Calculated properties

Within HSE06 hybrid DFT, a (101)-oriented surface of Zr5AlPb2 (space group I4/mcm, #140) (film thickness 4.9 Å) (remark: doubtful: it includes the strain energy of another functional's geometry) is found to have a surface energy γ of 1.56 J m⁻².

The (10-10) surface of MgYPd4Sn2 (space group R-3m) (6.7 Å film) was studied in HISS (remark: doubtful: it includes the strain energy of another functional's geometry), where its surface energy γ equals 1.30 J m⁻².